crystal & space group & case & theory & remark & density of states within about 0.2 eV of the Fermi level [states/eV per atom] \\
\hline
ZnInGa & - & (001)-oriented film, with a thickness of about 12 Å, orientation given in the ordered crystal's own axes & DFT (r2SCAN) & doubtful & 0.353 \\
rock-salt yttrium monoselenide(001) surface & - & t$_{film}$ = 8.5 Å & DFT-PBEsol & - & 0.395 \\
U2Ru2Sn & P4/mbm & (100) surface, 3.7 Å film & DFT-PBEsol & - & 3.237 \\
tetragonal Ba$_2$Sr$_2$Zn(001) surface & I4/mmm, no. 139 & t$_{film}$ = 13.4 Å & DFT (r2SCAN) & - & 1.278 \\
rhombohedral Sn$_3$Se$_4$ & R$\bar{3}$m, no. 166 & - & vdW-DF-cx & - & 0.469 \\
hexagonal IrRhZn$_4$Si$_2$(11$\bar{2}$0) surface & P$\bar{6}$m2, no. 187 & t$_{film}$ = 6.0 Å & DFT (r2SCAN) & doubtful & 0.436 \\
hexagonal La$_2$NiCuGe$_2$ & P$\bar{6}$m2, no. 187 & - & r²SCAN+rVV10 & - & 0.566 \\
Ti2Ni3Si4 & Cmce & (110) surface, 4.7 Å film & DFT (r2SCAN) & - & 0.699 \\